First-principles data

Ti4Mo3 (C2/m)
functional: SevenNet-l3i5 (machine-learned potential)
Hill-averaged shear modulus GH: 29.37 GPa
E_Hill: 83.16 GPa
ν_VRH: 0.416
polycrystalline longitudinal sound velocity: 5.360 km/s
polycrystalline shear wave velocity: 2.035 km/s
Debye temperature derived from elastic moduli: 272.6 K

ordered W0.5Mo0.5O3 (Cmmm, orthorhombic)
functional: MACE-MPA-0 (machine-learned potential)
Hill-averaged shear modulus GH: 91.60 GPa
E_Hill: 229.6 GPa
ν_VRH: 0.253
polycrystalline longitudinal sound velocity: 7.450 km/s
polycrystalline shear wave velocity: 4.282 km/s
Debye temperature derived from elastic moduli: 566.5 K

Bi2SrO4 (R-3m, rhombohedral)
functional: rev-vdW-DF2
Hill-averaged shear modulus GH: 10.75 GPa
E_Hill: 30.25 GPa
C11: 119.3 GPa
C12: 95.28 GPa
C13: 24.20 GPa

wurtzite cadmium selenide
functional: r²SCAN+D3(BJ)
Hill-averaged shear modulus GH: 14.36 GPa
E_Hill: 39.59 GPa
ΔE relative to the NiAs-type structure: -103.4 meV per atom
ν_VRH: 0.378
polycrystalline longitudinal sound velocity: 3.624 km/s
observed: shear modulus 15.3 GPa, Young's modulus 42 GPa, Poisson's ratio 0.37, longitudinal speed of sound 3.86 km/s (single crystal, 300 K, piezoelectrically active mode)

ordered HgGe0.5Si0.5P2 (I-4, tetragonal)
functional: PET-OMAD-S+D3(BJ) (machine-learned potential)
Hill-averaged shear modulus GH: 37.04 GPa
E_Hill: 97.22 GPa
C11: 122.1 GPa
C12: 69.24 GPa
C13: 71.09 GPa
C33: 110.4 GPa

BaIn2O4 (R-3m), on the lattice of BaBi2O4
functional: MACE-MPA-0+D3(BJ) (machine-learned potential)
Hill-averaged shear modulus GH: 15.58 GPa
E_Hill: 37.43 GPa
C11: 29.00 GPa
C12: 9.99 GPa
C13: 7.33 GPa
C33: 105.7 GPa

Cu4Co3Fe3 (P3m1, trigonal)
functional: MACE-MPA-0 (machine-learned potential)
Hill-averaged shear modulus GH: 45.60 GPa
E_Hill: 122.5 GPa
C11: 202.5 GPa
C12: 124.6 GPa
C13: 68.74 GPa
C33: 239.6 GPa

ordered Sr0.5Ca0.5NiAl3 (Amm2, orthorhombic)
functional: PET-OMat-S (machine-learned potential)
Hill-averaged shear modulus GH: 32.06 GPa
E_Hill: 83.37 GPa
ν_VRH: 0.300
polycrystalline longitudinal sound velocity: 5.658 km/s
polycrystalline shear wave velocity: 3.022 km/s
Debye temperature derived from elastic moduli: 375.0 K

Pt3AgNi4 (P2/m)
functional: PET-OMat-S (machine-learned potential)
Hill-averaged shear modulus GH: 73.67 GPa
E_Hill: 196.2 GPa
ν_VRH: 0.332
polycrystalline longitudinal sound velocity: 4.543 km/s
polycrystalline shear wave velocity: 2.281 km/s
Debye temperature derived from elastic moduli: 319.1 K

Al4Cu3Co (P4/mmm, tetragonal)
functional: MACE-MPA-0 (machine-learned potential)
Hill-averaged shear modulus GH: 45.75 GPa
E_Hill: 123.4 GPa
C11: 178.9 GPa
C12: 122.3 GPa
C13: 123.7 GPa
C33: 140.6 GPa

copper zinc germanium sulfide (Cu2ZnGeS4) (Ama2, orthorhombic)
functional: PET-MAD-S 1.6 (machine-learned potential)
Hill-averaged shear modulus GH: 32.63 GPa
E_Hill: 85.54 GPa
maximum zone-centre phonon frequency ω_max of the modelled cell: 374.1 cm-1
ΔE relative to the I-42m configuration: 4.328 meV per atom
ν_VRH: 0.311
polycrystalline longitudinal sound velocity: 5.197 km/s

SnAu4La (F-43m, cubic)
functional: PET-OMat-S (machine-learned potential)
Hill-averaged shear modulus GH: 5.24 GPa
E_Hill: 15.43 GPa
C11: 95.64 GPa
C12: 93.06 GPa
C44: 11.98 GPa
ν_VRH: 0.473

rock-salt KCl (Fm-3m)
functional: GGA-PBEsol
Hill-averaged shear modulus GH: 9.98 GPa
E_Hill: 25.40 GPa
C11: 43.60 GPa
C12: 6.12 GPa
C44: 6.36 GPa
observed: shear modulus 10 GPa (cubic, polycrystal, 293 K), Young's modulus 24 GPa (single crystal, 298 K, forged), C11 39.8 GPa (rock-salt, single crystal, 293 K), C12 6.9 GPa (cubic, single crystal, 298 K, adiabatic), C44 6.3 GPa (cubic, single crystal)

Co2RhTa (P4/mmm, tetragonal)
functional: PET-OMat-S (machine-learned potential)
Hill-averaged shear modulus GH: 134.3 GPa
E_Hill: 339.4 GPa
C11: 366.4 GPa
C12: 196.5 GPa
C13: 171.6 GPa
C33: 344.5 GPa

Ni3PdPtCo5 (Amm2, orthorhombic)
functional: EAM (force field)
Hill-averaged shear modulus GH: 60.44 GPa
E_Hill: 163.1 GPa
ν_VRH: 0.350
polycrystalline longitudinal sound velocity: 4.893 km/s
polycrystalline shear wave velocity: 2.353 km/s
Debye temperature derived from elastic moduli: 346.5 K

GaNiNb6 (Pm-3, cubic)
functional: SevenNet-0 (machine-learned potential)
Hill-averaged shear modulus GH: 41.75 GPa
E_Hill: 115.5 GPa
C11: 231.6 GPa
C12: 132.4 GPa
C44: 37.22 GPa
ν_VRH: 0.384